Computed values

aqueous species CeO(C2H5NO2)(H2O)5²⁺, pentagonal bipyramidal, singlet, ligand bound by 1 carboxyl O, protonated at amine N; ligand, in any protonation state: glycinate | B3LYP-D4/C-PCM with no outer waters | Ce–O(carboxyl) distance: 2.428 Å | bond length R(Ce–O_oxo): 1.834 Å | min. Ce–water bond length: 2.552 Å | maximum Ce–O distance to coordinated water: 2.588 Å